Simulation summary

- rhombohedral ordered LiMg₀.₅Hg₀.₅F₃ (space group R3, #146), +1% uniaxial strain along [0001]: HSE06+BSE binding energy of the first direct exciton 1.418 eV, energy of the first bright exciton 3.671 eV, n at 589 nm including e–h interaction 1.638
- trigonal lanthanum zirconium tantalum oxide LaZrTaO₆ (space group P-31c, #163), on the lattice of LaTiTaO6: G0W0+BSE (remark: doubtful) binding energy of the first direct exciton 0.734 eV, energy of the first bright exciton 5.726 eV, n at 589 nm including e–h interaction 2.107
- tetragonal calcium scandium silver oxide Ca₂ScAgO₄ (space group P4/mmm, #123): HSE06+BSE binding energy of the first direct exciton 0.765 eV
- CaCN2 (space group R-3m): HSE06+BSE binding energy of the first direct exciton 0.769 eV, energy of the first bright exciton 4.555 eV, n at 589 nm including e–h interaction 1.936